Calculated properties

Crystal; Case; Theory; Remark; Lowest-formation-energy charge state across the whole amorphous In3GaZn2O8 band gap [e]
Hf on In's site near the interface of amorphous HfO2 on amorphous In3GaZn2O8; 0.8 Å into the amorphous In3GaZn2O8 from interface 2, at a site bonded to 6 O; HISS; "one site in one model; shallow levels aren't counted"; 1